Simulation summary

Compound	System	Method	Remark	Bond-averaged O–Ge ICOHP for added O with 2-fold Ge coordination and at least one bonded Ge more than 0.6 Å above it [eV]	Average O-Ge bond order (ICOBI) for added O bonded to 2 Ge (at least one of them more than 0.6 Å above the O)
O/Cl:Ge(100)-(2×1) (one Cl on every dimer atom, 12.5 O nm⁻²)	surface area of 1.28 nm² per cell	r2SCAN+rVV10	a rebuilt layer, which a real surface needn't reach; from a provisional projection	-7.60	0.78